Crystal; Symmetry; Case; Functional; Result
InNi₂Sn; Pmm2, #25; neutral tin vacancy defect (v(Sn)) (site 1 of 3), supercell size: 24 atoms; HSEsol; electronic DOS in a window of about ±0.4 eV centered on the Fermi energy 0.390 states/eV per atom
C₂ScTa; Pmmn, #59; neutral carbon vacancy defect (v(C)) (next to 4 Sc and 2 Ta), 32-atom supercell, elemental reference states; PET-OMAD-S (machine-learned potential); defect formation enthalpy ΔH_f 0.8 eV
CrMoN₄W₂; P-62m, #189; -; DFT-PBEsol; E_f -0.5 eV per atom
CdS₅Zn₄; Imm2, #44; -; PET-MAD-S 1.6 (machine-learned potential); E_f -1.0 eV per atom
BaBi₂O₆; Fddd, #70; (0 1 0) slab, 6.1-Å-thick slab; DFT-PBEsol; surface energy σ 0.7 J m-2
Ge₂SSn₂Te₃; Pm, #6; -; r2SCAN+rVV10; "calculated largest E_g near the Fermi energy 0.590 eV; calculated highest occupied to lowest unoccupied eigenvalue gap 0.590 eV"
Mg₃S₈Zn₅; P3m1, #156; arsenic on the sulfur site (As(S)) (site 5 of 8), 1 of 24 replaced; r2SCAN+D3(BJ); "net spin magnetization integrated over the cell 1 Bohr magnetons; largest on-site spin moment 0.424 Bohr magnetons"
Fe₇Ni; P4/mmm, #123; cobalt on the nickel site (Co(Ni)), 1 of 4 replaced; PBEsol+DMFT; "long-time d-shell moment in the paramagnet (maximum over sites) 0.917 Bohr magnetons; largest instantaneous d-shell magnetic moment 2.020 Bohr magnetons"